Calculated properties

Compound, Symmetry, Case, Theory, Result
orthorhombic hafnium tin oxide (HfSnO4), Cmmm, "under biaxial strain of +1.6% in the (100) plane, other dimensions fixed", PBE0@PBE, theoretical smallest direct gap 4.391 eV
tetragonal BaCaLuAsO6, P4_2/mmc, -, PET-OMat-S (machine-learned potential), volume 13.1 Å³/atom